Calculated properties

- SnO(001) [P4/nmm] grown on ZrSe$_{3}$(001) [P2$_{1}$/m]: r²SCAN+rVV10 with HSE06 band edges valence band lineup (SnO measured from ZrSe$_{3}$) 0.70 eV, conduction band lineup (SnO measured from ZrSe$_{3}$) -0.01 eV
- In$_{4}$Sn$_{3}$O$_{12}$(01-1) [P-1] grown on ZrO$_{2}$(111) [Fm-3m]: r²SCAN+rVV10 with HSE06 band edges valence band lineup (In$_{4}$Sn$_{3}$O$_{12}$ measured from ZrO$_{2}$) -0.36 eV, conduction band lineup (In$_{4}$Sn$_{3}$O$_{12}$ measured from ZrO$_{2}$) -2.57 eV
- NiSi(001) [Pnma] on SrSe(100) [Fm-3m]: r²SCAN+rVV10 minimum interfacial distance 2.42 Å, interfacial dipole energy 2.00 eV
- TiSi(210) [Pnma] on ZrN(100) [Fm-3m]: r²SCAN+rVV10 ideal work of separation 1.77 J m-2, minimum interfacial distance 2.04 Å, contact potential difference Φ(TiSi) − Φ(ZrN) 2.30 eV
- CuPd(110)/LaScO$_{3}$(001) interface: r²SCAN+rVV10 interfacial distance 2.00 Å
- CdZnTe$_{2}$(112) [P-4m2] [zincblende (110)] grown on ZnSnSb$_{2}$(110) [I-42d], fit 2: r²SCAN+rVV10 (remark: not checked against measurements) valence band lineup (CdZnTe$_{2}$ measured from ZnSnSb$_{2}$) -0.67 eV, conduction band lineup (CdZnTe$_{2}$ measured from ZnSnSb$_{2}$) 0.39 eV
- VPS$_{3}$ homobilayer: r²SCAN+rVV10 (remark: this method failed a lab check: work of separation) W$_{sep}$ 0.261 J m-2
- Mg(0001)/LiF(110) interface: r²SCAN+rVV10 with HSE06 band edges electron barrier height 4.68 eV
- Cl as an interstitial at the interface of NiGe(001) on Ge(001), 1.03×10¹⁴ per cm²: hybrid DFT (HSE06) (remark: another sort of site lies lower; the Fermi level reaches a band edge; a coarse k-mesh; an idealized interface; the same calculation in r2SCAN failed its lab check) Δφ$_{Bn}$, doped minus clean interface 0.02 eV
- amorphous Zr0.6Hf0.4O1.22N0.52 on GaN: dielectric-dependent PBE0 (remark: a learned potential made the glass) calculated forbidden gap width of the dielectric 3.941 eV
- CuI(100) [F-43m] grown on MgSiAs$_{2}$(001) [I-42d], fit 2: r²SCAN+rVV10 with HSE06 band edges (remark: not checked against measurements) valence band lineup (CuI measured from MgSiAs$_{2}$) 0.57 eV, conduction band lineup (CuI measured from MgSiAs$_{2}$) 1.37 eV
- GaAs(001) covered by MoRh$_{3}$: r²SCAN with HSE06 band edges (remark: this method failed its lab check) electron barrier height 0.64 eV, hole barrier height 0.58 eV